Calculated properties

## sodium lithium oxide (NaLiO) [#65]
DFT (r2SCAN) results
remark: doubtful: the cell and its end members may not have kept one structure
E_mix (ref. Li2O and Na2O, both P42/mnm): 34.81 meV per atom

## ordered Na0.25Li1.75O [#44]
DFT (r2SCAN) results
remark: doubtful: the cell and its end members may not have kept one structure
E_mix (ref. Li2O and Na2O, both P42/mnm): 29.70 meV per atom